First-principles data

reaction Ni(cyclo[CCHCHCHCH])(Cp)* → Ni(Cp)* + cyclo[CCHCHCHCH]* on Ni/Si-terminated NiSi(010) (axes b < a < c) by harmonic transition-state theory on optB88-vdW//rev-vdW-DF2 (remark: the same calculation in rev-vdW-DF2 missed its lab check on barriers; the surface itself rearranges; the barrier may be far too high, as the path may not begin at the reactant's lowest pose) => log10 of the backward rate constant in site⁻¹ s⁻¹ at 300 °C and unit coverages 4.4
surface reaction HCOOH_ads → CHOH_ads + O_ads on Ru(10-15) with 5.9 × 10¹⁴ cm⁻² of preadsorbed C2H5, slab area 1.35 × 10⁻¹⁴ cm² per cell by harmonic transition-state theory on RPBE//rev-vdW-DF2 (remark: the layer rearranges into a higher form than its reference, and a lower one may exist; the layer rearranges into a lower form than its reference; the layer has a lower arrangement that the search missed; the search may have missed a lower arrangement of the layer) => log10 of the backward rate constant in site⁻¹ s⁻¹ at 300 °C and unit coverages -1.9